* SnSi5P6 (Cm): DFT (r2SCAN) (remark: doubtful: it includes the strain energy of another functional's geometry) energy of mixing from SnP and SiP in the R3m structure 24.78 meV/atom
* Sn5SiP6 (Cm): SevenNet-0 (machine-learned potential) (remark: doubtful: it includes the strain energy of another functional's geometry) energy of mixing from SnP and SiP in the R3m structure 30.44 meV/atom